Relaxed structures from a DFT study of Ga on Sb's site in GaSb (F-43m)

They can include metastable forms and reference structures, such as a clean host or a free molecule. Learned potentials proposed many of the starting structures, and made any amorphous part.

A periodic cell (129 Ga and 127 Sb atoms, charge -2), relaxed in r2SCAN:
256
Lattice="-12.2643 12.2643 12.2643 12.2643 -12.2643 12.2643 12.2643 12.2643 -12.2643" pbc="T T T"
Ga 9.198 9.194 -9.192
Ga 12.265 12.261 -9.199
Sb 7.664 10.731 -7.662
Sb 13.797 10.725 -7.667
Ga 9.197 6.133 -6.131
Ga 6.125 9.205 -6.123
Ga 12.258 9.194 -6.132
Ga 9.197 12.269 -6.131
Ga 6.132 15.336 -6.127
Sb 4.599 4.601 -4.598
Sb 7.663 7.667 -4.597
Sb 13.797 7.665 -4.599
Sb 4.596 10.734 -4.587
Sb 10.729 10.731 -4.598
Sb 7.665 13.797 -4.599
Sb 4.594 16.859 -4.591
Ga 3.063 3.07 -3.064
Ga 9.198 3.072 -3.07
Ga 6.125 6.14 -3.059
Ga 12.258 6.132 -3.07
Ga 18.389 6.125 -3.074
Ga 9.189 9.205 -3.059
Ga 15.325 9.198 -3.066
Ga 6.118 12.287 -3.052
Ga 12.26 12.266 -3.064
Ga 3.07 15.335 -3.031
Sb 4.596 1.534 -1.53
Sb 1.533 4.606 -1.531
Sb 7.664 4.601 -1.533
Sb 13.797 4.597 -1.539
Sb 4.596 7.677 -1.53
Sb 10.729 7.666 -1.533
Sb 7.653 10.734 -1.53
Sb 1.563 10.759 -1.505
Sb 4.571 13.767 -1.505
Sb 10.724 13.797 -1.531
Sb 7.657 16.859 -1.528
Sb 4.594 19.922 -1.528
Sb 1.533 22.989 -1.531
Ga 3.065 -0.003 0.001
Ga 9.2 0.002 -0.004
Ga 15.329 0.001 -0.003
Ga 21.464 -0.004 0.003
Ga 0 3.069 0.001
Ga 6.13 3.07 0.003
Ga 12.265 3.065 -0.003
Ga 18.394 3.064 -0.004
Ga 3.06 6.148 0.006
Ga 9.197 6.132 0.005
Ga 15.328 6.13 -0.004
Ga 6.118 9.212 0.023
Ga 12.26 9.2 0.003
Ga 9.181 12.27 0.006
Ga 6.097 15.334 -0.004
Ga 3.07 18.362 -0.004
Ga 0.005 21.446 0.006
Ga 2.934 12.396 0.132
Ga 0.131 15.199 0.132
Sb 10.733 -1.531 1.533
Sb 16.86 -1.531 1.534
Sb 1.533 1.533 1.533
Sb 7.665 1.533 1.534
Sb 13.797 1.533 1.534
Sb 19.929 1.533 1.533
Sb -1.532 4.606 1.533
Sb 4.597 4.606 1.534
Sb 10.733 4.597 1.534
Sb 16.86 4.597 1.533
Sb 1.533 7.688 1.533
Sb 7.665 7.665 1.534
Sb 13.797 7.665 1.533
Sb 10.724 10.733 1.534
Sb 4.571 10.758 1.504
Ga 1.532 13.797 1.533
Sb 7.641 13.797 1.533
Sb 1.533 19.906 1.534
Sb -1.532 22.989 1.534
Sb -1.506 10.758 1.563
Sb 4.571 16.836 1.563
Ga 0.131 12.396 2.935
Ga 2.934 15.199 2.934
Ga 6.118 18.383 3.044
Ga 15.328 -3.064 3.071
Ga 6.13 -0.004 3.065
Ga 12.265 0.001 3.07
Ga 18.394 0.002 3.071
Ga -3.065 3.07 3.064
Ga 3.065 3.069 3.066
Ga 9.2 3.064 3.071
Ga 15.329 3.065 3.07
Ga 0.005 6.148 3.061
Ga 6.132 6.137 3.072
Ga 12.266 6.13 3.071
Ga 3.07 9.233 3.071
Ga 9.193 9.198 3.072
Ga 6.097 12.26 3.071
Ga 12.26 12.265 3.066
Ga -3.032 15.334 3.071
Ga 9.181 15.325 3.061
Ga -0.005 18.362 3.071
Ga 3.06 21.446 3.061
Sb 10.729 -4.6 4.6
Sb 16.863 -4.599 4.602
Sb 7.664 -1.535 4.6
Sb 13.797 -1.531 4.606
Sb -1.531 1.534 4.597
Sb 4.596 1.532 4.597
Sb 10.733 1.533 4.606
Sb 16.861 1.533 4.606
Sb -4.599 4.601 4.6
Sb 1.533 4.606 4.598
Sb 7.665 4.599 4.602
Sb 13.797 4.597 4.606
Sb -1.531 7.677 4.597
Sb 4.594 7.673 4.595
Sb 10.731 7.665 4.602
Sb -4.588 10.734 4.597
Sb 7.657 10.736 4.595
Sb 1.503 10.758 4.572
Sb -1.506 13.767 4.572
Sb 4.571 13.827 4.572
Sb 10.724 13.797 4.598
Sb 1.562 16.836 4.572
Sb -4.592 16.859 4.595
Sb 7.653 16.861 4.597
Sb -1.529 19.922 4.595
Sb 4.596 19.918 4.597
Ga 15.325 -6.132 6.133
Ga 6.125 -3.074 6.126
Ga 12.258 -3.066 6.137
Ga 3.064 -0.004 6.131
Ga 9.198 -0.006 6.137
Ga 15.324 0.006 6.149
Ga 0.002 3.07 6.131
Ga 6.132 3.061 6.133
Ga 12.27 3.06 6.149
Ga -3.06 6.141 6.126
Ga 3.071 6.137 6.133
Ga 9.205 6.125 6.141
Ga 15.335 6.132 6.137
Ga -6.124 9.205 6.126
Ga 0.022 9.212 6.119
Ga 6.133 9.197 6.134
Ga 12.269 9.198 6.133
Ga -3.053 12.287 6.119
Ga 3.07 12.26 6.098
Ga 9.193 12.259 6.133
Ga -6.128 15.336 6.132
Ga -0.005 15.334 6.098
Ga 6.118 15.308 6.119
Ga 3.043 18.383 6.119
Sb 1.533 13.797 7.642
Sb 10.729 -7.665 7.665
Sb 7.663 -4.601 7.664
Sb 13.797 -4.599 7.665
Sb 4.599 -1.535 7.665
Sb 10.735 -1.529 7.674
Sb 1.533 1.533 7.666
Sb 7.665 1.533 7.666
Sb 13.797 1.533 7.689
Sb -1.534 4.601 7.665
Sb 4.601 4.599 7.666
Sb 10.734 4.596 7.677
Sb -4.598 7.667 7.664
Sb 1.533 7.665 7.666
Sb 7.667 7.663 7.668
Sb 13.797 7.665 7.665
Sb -7.663 10.731 7.665
Sb -1.531 10.734 7.654
Sb 4.594 10.736 7.658
Sb 10.731 10.729 7.666
Sb -4.6 13.797 7.666
Sb 7.665 13.797 7.666
Sb -1.529 16.859 7.658
Sb 4.596 16.861 7.654
Ga 12.258 -6.128 9.199
Ga 9.197 -3.067 9.198
Ga 15.308 -3.052 9.212
Ga 6.136 -0.006 9.199
Ga 12.26 -0.004 9.234
Ga 9.211 3.044 9.212
Ga -3.071 3.072 9.199
Ga 3.07 3.064 9.201
Ga -6.131 6.133 9.198
Ga 0.004 6.133 9.198
Ga 6.14 6.125 9.206
Ga 12.286 6.118 9.212
Ga -9.193 9.194 9.199
Ga -3.06 9.205 9.19
Ga 3.071 9.198 9.194
Ga 9.205 9.19 9.206
Ga -6.132 12.269 9.198
Ga 0.005 12.27 9.182
Ga 6.132 12.259 9.194
Ga 12.266 12.26 9.201
Ga 3.06 15.325 9.182
Ga 9.197 15.326 9.198
Sb 10.733 -10.732 10.734
Sb 7.664 -7.665 10.729
Sb 4.599 -4.6 10.729
Sb 10.735 -4.591 10.736
Sb 1.532 -1.531 10.734
Sb 7.673 -1.529 10.736
Sb 4.605 1.533 10.734
Sb 1.533 4.597 10.734
Sb 7.676 4.596 10.735
Sb -1.534 7.666 10.73
Sb 4.601 7.665 10.732
Sb 10.734 7.654 10.735
Sb -4.599 10.731 10.729
Sb 1.533 10.733 10.725
Sb 7.665 10.729 10.732
Sb -1.532 13.797 10.725
Sb 4.597 13.797 10.725
Sb 10.758 1.563 10.759
Sb 13.767 4.572 10.759
Ga 9.198 -6.128 12.259
Ga 6.136 -3.066 12.259
Ga 12.26 -3.031 12.261
Ga 3.069 0.001 12.266
Ga 9.233 -0.004 12.261
Ga -0.004 3.065 12.266
Ga 6.148 3.06 12.27
Ga -3.071 6.132 12.259
Ga 3.07 6.13 12.267
Ga 9.211 6.119 12.287
Ga -6.133 9.194 12.259
Ga 0.002 9.2 12.261
Ga 6.132 9.198 12.27
Sb 7.665 -4.599 13.798
Sb 4.605 -1.531 13.798
Sb 1.533 1.533 13.798
Sb 7.688 1.533 13.798
Sb -1.54 4.597 13.798
Sb 4.605 4.597 13.798
Sb 10.758 4.572 13.768
Sb -4.599 7.665 13.798
Sb 1.533 7.665 13.798
Sb 7.664 7.665 13.798
Sb -7.668 10.725 13.798
Ga 6.132 -6.132 15.326
Ga 3.07 -3.064 15.329
Ga 9.211 -3.052 15.309
Ga 6.148 0.006 15.325
Ga 3.069 3.065 15.33
Ga -0.005 6.13 15.329
Ga 6.136 6.132 15.336
Ga -3.067 9.198 15.326
Sb 4.601 -4.599 16.864
Sb 1.533 -1.531 16.861
Sb 4.605 1.533 16.862
Sb 1.532 4.597 16.861
Ga 3.07 0.002 18.395
Ga -0.005 3.064 18.395
Ga -3.075 6.125 18.39
Sb 1.533 1.533 19.93

The perfect supercell (128 Ga and 128 Sb atoms), relaxed in HSEsol:
256
Lattice="-12.1555 12.1555 12.1555 12.1555 -12.1555 12.1555 12.1555 12.1555 -12.1555" pbc="T T T"
Sb 10.635 10.636 -10.636
Ga 9.116 9.116 -9.116
Sb 10.635 7.597 -7.597
Sb 7.596 10.636 -7.597
Ga 9.116 6.078 -6.077
Ga 15.194 6.078 -6.077
Ga 6.077 9.116 -6.077
Ga 12.155 9.116 -6.078
Ga 9.116 12.155 -6.078
Ga 6.077 15.194 -6.077
Sb 4.558 4.558 -4.558
Sb 10.636 4.558 -4.558
Sb 16.713 4.558 -4.558
Sb 7.597 7.597 -4.558
Sb 13.674 7.597 -4.558
Sb 4.558 10.636 -4.558
Sb 10.636 10.636 -4.558
Sb 7.597 13.675 -4.558
Sb 4.558 16.714 -4.558
Ga 3.038 3.039 -3.038
Ga 9.116 3.039 -3.039
Ga 15.194 3.039 -3.039
Ga 6.077 6.078 -3.039
Ga 12.155 6.078 -3.038
Ga 3.038 9.117 -3.039
Ga 9.116 9.117 -3.039
Ga 6.077 12.155 -3.039
Ga 3.038 15.194 -3.039
Sb 4.558 1.519 -1.519
Sb 10.635 1.52 -1.519
Sb 16.713 1.519 -1.519
Sb 1.519 4.558 -1.519
Sb 7.597 4.558 -1.519
Sb 13.674 4.558 -1.519
Sb 4.558 7.597 -1.519
Sb 10.636 7.597 -1.519
Sb 1.519 10.636 -1.519
Sb 7.597 10.636 -1.519
Sb 4.558 13.675 -1.519
Sb 1.519 16.714 -1.519
Ga 3.038 0 0
Ga 9.116 0 0
Ga 15.194 0 0
Ga 21.271 0 0
Ga -0.001 3.039 0
Ga 6.077 3.039 0
Ga 12.155 3.039 0
Ga 18.233 3.039 0
Ga 3.038 6.078 0
Ga 9.116 6.078 0
Ga 15.194 6.078 0
Ga -0.001 9.117 0
Ga 6.077 9.117 0
Ga 12.155 9.117 0
Ga 3.038 12.156 0
Ga 9.116 12.155 0
Ga -0.001 15.194 0
Ga 6.077 15.194 0
Ga 3.038 18.233 0
Ga -0.001 21.272 0
Sb 4.558 -1.519 1.52
Sb 10.635 -1.519 1.52
Sb 16.713 -1.52 1.52
Sb 1.519 1.519 1.52
Sb 7.597 1.519 1.52
Sb 13.674 1.519 1.52
Sb 19.752 1.519 1.52
Sb -1.52 4.558 1.52
Sb 4.558 4.558 1.52
Sb 10.636 4.558 1.52
Sb 16.713 4.558 1.52
Sb 1.519 7.597 1.52
Sb 7.597 7.597 1.52
Sb 13.674 7.597 1.52
Sb -1.52 10.636 1.52
Sb 4.558 10.636 1.52
Sb 10.635 10.636 1.52
Sb 1.519 13.675 1.52
Sb 7.597 13.675 1.52
Sb -1.52 16.714 1.52
Sb 4.558 16.714 1.52
Sb 1.519 19.753 1.52
Ga 3.038 -3.039 3.039
Ga 9.116 -3.039 3.039
Ga 15.194 -3.039 3.039
Ga -0.001 0 3.039
Ga 6.077 0 3.039
Ga 12.155 0 3.039
Ga 18.233 0 3.039
Ga -3.039 3.039 3.039
Ga 3.038 3.039 3.039
Ga 9.116 3.039 3.039
Ga 15.194 3.039 3.039
Ga -0.001 6.078 3.039
Ga 6.077 6.078 3.039
Ga 12.155 6.078 3.039
Ga -3.039 9.117 3.039
Ga 3.038 9.117 3.039
Ga 9.116 9.117 3.039
Ga -0.001 12.156 3.039
Ga 6.077 12.156 3.039
Ga -3.039 15.194 3.039
Ga 3.038 15.194 3.039
Ga -0.001 18.233 3.039
Sb 4.558 -4.558 4.558
Sb 10.635 -4.558 4.558
Sb 16.713 -4.558 4.559
Sb 1.519 -1.52 4.558
Sb 7.597 -1.519 4.558
Sb 13.674 -1.52 4.559
Sb -1.52 1.519 4.558
Sb 4.558 1.519 4.558
Sb 10.636 1.519 4.558
Sb 16.713 1.519 4.559
Sb -4.559 4.558 4.559
Sb 1.519 4.558 4.559
Sb 7.597 4.558 4.559
Sb 13.674 4.558 4.559
Sb -1.52 7.597 4.559
Sb 4.558 7.597 4.559
Sb 10.635 7.597 4.559
Sb -4.559 10.636 4.559
Sb 1.519 10.636 4.559
Sb 7.597 10.636 4.559
Sb -1.52 13.675 4.559
Sb 4.558 13.675 4.559
Sb -4.559 16.714 4.559
Sb 1.519 16.714 4.559
Ga 9.116 -6.078 6.078
Ga 15.194 -6.078 6.078
Ga 6.077 -3.039 6.078
Ga 12.155 -3.039 6.078
Ga 3.038 0 6.078
Ga 9.116 0 6.078
Ga 15.194 0 6.078
Ga -0.001 3.039 6.078
Ga 6.077 3.039 6.078
Ga 12.155 3.039 6.078
Ga -3.039 6.078 6.078
Ga 3.038 6.078 6.078
Ga 9.116 6.078 6.078
Ga 15.194 6.078 6.078
Ga -6.078 9.117 6.078
Ga -0.001 9.117 6.078
Ga 6.077 9.117 6.078
Ga 12.155 9.117 6.078
Ga -3.039 12.156 6.078
Ga 3.038 12.156 6.078
Ga 9.116 12.156 6.078
Ga -6.078 15.194 6.078
Ga 0 15.194 6.078
Ga 6.077 15.194 6.078
Sb 10.635 -7.597 7.598
Sb 7.597 -4.558 7.597
Sb 13.674 -4.558 7.597
Sb 4.558 -1.519 7.597
Sb 10.635 -1.519 7.597
Sb 1.519 1.519 7.597
Sb 7.597 1.519 7.597
Sb 13.674 1.519 7.597
Sb -1.52 4.558 7.597
Sb 4.558 4.558 7.597
Sb 10.635 4.558 7.597
Sb -4.559 7.597 7.597
Sb 1.519 7.597 7.597
Sb 7.597 7.597 7.597
Sb 13.674 7.597 7.597
Sb -7.598 10.636 7.597
Sb -1.52 10.636 7.597
Sb 4.558 10.636 7.597
Sb 10.635 10.636 7.598
Sb -4.559 13.675 7.598
Sb 1.519 13.675 7.598
Sb 7.597 13.675 7.598
Ga 9.116 -9.117 9.117
Ga 6.077 -6.078 9.117
Ga 12.155 -6.078 9.117
Ga 3.038 -3.039 9.117
Ga 9.116 -3.039 9.117
Ga -0.001 0 9.117
Ga 6.077 0 9.117
Ga 12.155 0 9.117
Ga -3.039 3.039 9.117
Ga 3.038 3.039 9.117
Ga 9.116 3.039 9.117
Ga -6.078 6.078 9.117
Ga -0.001 6.078 9.117
Ga 6.077 6.078 9.117
Ga 12.155 6.078 9.117
Ga -9.117 9.117 9.117
Ga -3.039 9.117 9.117
Ga 3.038 9.117 9.117
Ga 9.116 9.117 9.117
Ga -6.078 12.156 9.117
Ga -0.001 12.156 9.117
Ga 6.077 12.155 9.117
Sb 10.635 -10.636 10.636
Sb 7.597 -7.597 10.636
Sb 4.558 -4.558 10.636
Sb 10.635 -4.558 10.636
Sb 1.519 -1.519 10.636
Sb 7.597 -1.519 10.636
Sb -1.52 1.519 10.636
Sb 4.558 1.519 10.636
Sb 10.635 1.519 10.636
Sb -4.559 4.558 10.636
Sb 1.519 4.558 10.636
Sb 7.597 4.558 10.636
Sb -7.598 7.597 10.636
Sb -1.52 7.597 10.636
Sb 4.558 7.597 10.636
Sb 10.635 7.597 10.636
Sb -10.637 10.636 10.636
Sb -4.559 10.636 10.636
Sb 1.519 10.636 10.636
Sb 7.597 10.636 10.636
Ga 9.116 -6.078 12.156
Ga 6.077 -3.039 12.156
Ga 3.038 0 12.156
Ga 9.116 0 12.156
Ga -0.001 3.039 12.156
Ga 6.077 3.039 12.156
Ga -3.039 6.078 12.156
Ga 3.038 6.078 12.156
Ga 9.116 6.078 12.156
Ga -6.078 9.117 12.156
Ga -0.001 9.117 12.156
Ga 6.077 9.116 12.156
Sb 7.597 -4.558 13.675
Sb 4.558 -1.519 13.675
Sb 1.519 1.519 13.675
Sb 7.597 1.52 13.675
Sb -1.52 4.558 13.675
Sb 4.558 4.558 13.675
Sb -4.559 7.597 13.675
Sb 1.519 7.597 13.675
Sb 7.597 7.597 13.675
Ga 6.077 -6.078 15.195
Ga 3.038 -3.039 15.195
Ga -0.001 0 15.195
Ga 6.077 0 15.195
Ga -3.039 3.039 15.195
Ga 3.038 3.039 15.195
Ga -6.078 6.078 15.195
Ga -0.001 6.078 15.195
Ga 6.077 6.078 15.195
Sb 4.558 -4.558 16.714
Sb 1.519 -1.519 16.714
Sb -1.52 1.519 16.714
Sb 4.558 1.52 16.714
Sb -4.559 4.558 16.714
Sb 1.519 4.558 16.714
Ga 3.038 0 18.234
Ga -0.001 3.039 18.234
Sb 1.519 1.519 19.753
Ga -0.001 0 21.272

A periodic cell (129 Ga and 127 Sb atoms, charge -2), relaxed in HSEsol:
256
Lattice="-12.1555 12.1555 12.1555 12.1555 -12.1555 12.1555 12.1555 12.1555 -12.1555" pbc="T T T"
Ga 9.117 9.112 -9.111
Ga 12.156 12.152 -9.117
Sb 7.596 10.636 -7.595
Sb 13.675 10.63 -7.599
Ga 9.116 6.078 -6.077
Ga 6.071 9.123 -6.07
Ga 12.15 9.112 -6.078
Ga 9.117 12.16 -6.078
Ga 6.077 15.199 -6.072
Sb 4.558 4.56 -4.558
Sb 7.595 7.598 -4.557
Sb 13.675 7.598 -4.557
Sb 10.634 10.636 -4.558
Sb 7.598 13.674 -4.559
Sb 4.556 10.638 -4.547
Sb 4.553 16.709 -4.55
Ga 3.036 3.043 -3.037
Ga 9.117 3.044 -3.043
Ga 6.071 6.085 -3.032
Ga 12.15 6.077 -3.043
Ga 18.227 6.072 -3.046
Ga 9.109 9.123 -3.032
Ga 15.19 9.117 -3.038
Ga 6.066 12.176 -3.027
Ga 12.151 12.157 -3.037
Ga 3.042 15.198 -3.003
Sb 4.555 1.52 -1.516
Sb 1.519 4.565 -1.517
Sb 7.597 4.56 -1.519
Sb 13.675 4.556 -1.525
Sb 4.556 7.608 -1.517
Sb 10.634 7.597 -1.519
Sb 7.586 10.638 -1.517
Sb 1.55 10.66 -1.495
Sb 4.533 13.644 -1.495
Sb 10.629 13.675 -1.517
Sb 7.588 16.709 -1.514
Sb 4.553 19.744 -1.514
Sb 1.519 22.785 -1.517
Ga 3.037 -0.004 0.001
Ga 9.118 0.002 -0.004
Ga 15.193 0.001 -0.003
Ga 21.273 -0.004 0.002
Ga 0 3.043 0.001
Ga 6.076 3.043 0.002
Ga 12.156 3.038 -0.003
Ga 18.231 3.037 -0.004
Ga 3.033 6.094 0.006
Ga 9.117 6.077 0.005
Ga 15.192 6.076 -0.004
Ga 6.066 9.128 0.021
Ga 12.151 9.118 0.002
Ga 9.1 12.161 0.006
Ga 6.042 15.198 -0.003
Ga 3.042 18.198 -0.003
Ga 0.005 21.256 0.006
Ga 2.913 12.281 0.126
Ga 0.125 15.069 0.126
Sb 10.638 -1.517 1.519
Sb 16.711 -1.517 1.521
Sb 1.519 1.519 1.52
Sb 7.597 1.519 1.52
Sb 13.674 1.519 1.52
Sb 19.752 1.519 1.52
Sb -1.518 4.565 1.52
Sb 4.556 4.565 1.52
Sb 10.638 4.556 1.521
Sb 16.71 4.556 1.519
Sb 1.519 7.621 1.52
Sb 7.598 7.596 1.519
Sb 13.674 7.597 1.52
Sb 10.629 10.638 1.52
Sb 4.533 10.66 1.489
Ga 1.519 13.675 1.52
Sb 7.573 13.675 1.52
Sb 1.519 19.729 1.52
Sb -1.518 22.785 1.52
Sb -1.496 10.66 1.551
Sb 4.533 16.689 1.551
Ga 0.125 12.281 2.914
Ga 2.913 15.069 2.914
Ga 15.192 -3.037 3.043
Ga 6.075 -0.004 3.037
Ga 12.156 0.001 3.043
Ga 18.231 0.002 3.043
Ga -3.038 3.043 3.037
Ga 3.037 3.042 3.038
Ga 9.118 3.037 3.043
Ga 15.193 3.038 3.043
Ga 0.005 6.094 3.034
Ga 6.077 6.083 3.044
Ga 12.157 6.076 3.043
Ga 9.111 9.117 3.044
Ga 3.042 9.152 3.043
Ga 6.042 12.152 3.043
Ga 12.151 12.156 3.038
Ga -3.004 15.198 3.043
Ga 9.1 15.189 3.034
Ga -0.004 18.198 3.043
Ga 6.066 18.222 3.019
Ga 3.033 21.256 3.034
Sb 1.488 10.66 4.534
Sb -1.496 13.644 4.534
Sb 4.533 13.706 4.534
Sb 1.55 16.689 4.534
Sb 10.634 -4.559 4.559
Sb 16.714 -4.558 4.56
Sb 7.596 -1.521 4.559
Sb 13.675 -1.517 4.565
Sb -1.517 1.52 4.556
Sb 4.555 1.519 4.556
Sb 10.638 1.52 4.565
Sb 16.711 1.519 4.565
Sb -4.559 4.56 4.559
Sb 1.519 4.565 4.557
Sb 7.597 4.559 4.56
Sb 13.674 4.556 4.565
Sb -1.518 7.608 4.557
Sb 4.553 7.605 4.554
Sb 10.635 7.597 4.56
Sb -4.548 10.638 4.557
Sb 7.588 10.641 4.554
Sb 10.629 13.675 4.557
Sb -4.551 16.709 4.554
Sb 7.586 16.712 4.557
Sb -1.515 19.744 4.554
Sb 4.556 19.742 4.557
Ga 3.042 12.152 6.043
Ga -0.004 15.198 6.043
Ga 15.19 -6.078 6.078
Ga 6.071 -3.046 6.072
Ga 12.15 -3.038 6.083
Ga 3.036 -0.004 6.077
Ga 9.117 -0.005 6.083
Ga 15.188 0.006 6.095
Ga 0.001 3.043 6.076
Ga 6.077 3.035 6.078
Ga 12.161 3.033 6.095
Ga -3.033 6.085 6.072
Ga 3.043 6.083 6.078
Ga 9.122 6.072 6.086
Ga 15.199 6.077 6.083
Ga -6.071 9.123 6.072
Ga 0.02 9.128 6.067
Ga 6.078 9.116 6.079
Ga 12.159 9.117 6.078
Ga -3.028 12.176 6.067
Ga 9.111 12.15 6.078
Ga -6.073 15.199 6.078
Ga 6.066 15.174 6.067
Ga 3.018 18.222 6.067
Sb 10.634 -7.597 7.597
Sb 7.595 -4.56 7.596
Sb 13.675 -4.56 7.596
Sb 4.558 -1.521 7.598
Sb 10.64 -1.515 7.606
Sb 1.519 1.519 7.598
Sb 7.595 1.52 7.596
Sb 13.674 1.519 7.621
Sb -1.52 4.56 7.597
Sb 4.56 4.559 7.598
Sb 10.638 4.556 7.608
Sb -4.558 7.598 7.596
Sb 1.518 7.596 7.599
Sb 7.598 7.596 7.599
Sb 13.674 7.598 7.596
Sb -7.596 10.636 7.598
Sb -1.518 10.638 7.587
Sb 4.553 10.641 7.589
Sb 10.635 10.634 7.598
Sb -4.56 13.674 7.599
Sb 1.519 13.675 7.574
Sb 7.598 13.675 7.599
Sb -1.515 16.709 7.589
Sb 4.556 16.712 7.587
Ga 12.15 -6.073 9.118
Ga 9.116 -3.039 9.117
Ga 15.173 -3.027 9.129
Ga 6.082 -0.005 9.118
Ga -3.044 3.044 9.118
Ga 3.043 3.037 9.119
Ga 9.128 3.018 9.129
Ga -6.078 6.078 9.117
Ga 0.004 6.077 9.117
Ga 6.085 6.072 9.123
Ga 12.176 6.066 9.129
Ga -9.112 9.112 9.118
Ga -3.033 9.123 9.11
Ga 3.043 9.117 9.112
Ga 9.122 9.109 9.123
Ga -6.079 12.16 9.118
Ga 0.005 12.161 9.101
Ga 6.077 12.15 9.112
Ga 12.157 12.151 9.119
Ga 3.033 15.189 9.101
Ga 9.116 15.19 9.117
Ga 12.152 -0.003 9.153
Sb 10.638 -10.637 10.639
Sb 7.597 -7.597 10.635
Sb 4.558 -4.558 10.635
Sb 10.64 -4.55 10.641
Sb 1.518 -1.517 10.639
Sb 7.605 -1.515 10.641
Sb 4.564 1.52 10.639
Sb 1.52 4.556 10.639
Sb 7.607 4.556 10.638
Sb -1.52 7.597 10.635
Sb 4.56 7.597 10.636
Sb 10.638 7.587 10.638
Sb -4.559 10.636 10.635
Sb 1.519 10.638 10.63
Sb 7.597 10.634 10.636
Sb -1.518 13.675 10.63
Sb 4.556 13.675 10.63
Sb 10.66 1.551 10.661
Sb 13.643 4.534 10.661
Ga 9.117 -6.073 12.151
Ga 6.082 -3.038 12.151
Ga 12.151 -3.003 12.152
Ga 3.042 0.001 12.157
Ga 9.152 -0.003 12.153
Ga -0.004 3.038 12.157
Ga 6.094 3.033 12.161
Ga -3.044 6.077 12.151
Ga 3.043 6.076 12.158
Ga 9.128 6.066 12.177
Ga -6.079 9.112 12.151
Ga 0.001 9.118 12.152
Ga 6.077 9.117 12.16
Sb 10.66 4.534 13.644
Sb 7.595 -4.56 13.676
Sb 4.564 -1.517 13.676
Sb 1.519 1.519 13.675
Sb 7.62 1.519 13.675
Sb -1.526 4.556 13.676
Sb 4.564 4.556 13.675
Sb -4.558 7.598 13.676
Sb 1.519 7.597 13.675
Sb 7.595 7.598 13.675
Sb -7.6 10.63 13.676
Ga 6.077 -6.078 15.191
Ga 3.042 -3.037 15.193
Ga 9.128 -3.027 15.174
Ga 6.094 0.006 15.189
Ga 3.042 3.038 15.194
Ga -0.005 6.076 15.193
Ga 6.082 6.077 15.2
Ga -3.039 9.117 15.191
Sb 4.559 -4.558 16.715
Sb 1.52 -1.517 16.711
Sb 4.564 1.519 16.712
Sb 1.518 4.556 16.711
Ga 3.043 0.002 18.232
Ga -0.005 3.037 18.232
Ga -3.047 6.072 18.228
Sb 1.519 1.519 19.753
